{"compound": "amorphous InGaZnO4 of low density (5.24 g/cm³)", "system": "O atom (bonded to 1 In and 3 Zn at 1.93 to 2.31 Å), defect-free, quenched sample 8", "method": "r2SCAN meta-GGA", "remark": "such values missed their lab check; a learned potential made the glass", "electric quadrupole coupling constant C_Q of the O-17 nucleus [MHz]": 1.69, "quadrupole asymmetry parameter η": 0.62}